{"formula": "PdPtCo₆", "sg": "P4/mmm", "xc": "EAM (force field)", "compression modulus [GPa]": 186}